{"formula": "ordered Cd₀.₂Hg₀.₈S₀.₂Se₀.₈", "sg": "I4̄m2, #119", "xc": "PET-OMAD-S (machine-learned potential)", "average volume per atom [Å³ per atom]": 28.0}
{"formula": "BaCaGa4O8", "sg": "Imm2", "xc": "HISS", "calculated band gap [eV]": 5.87}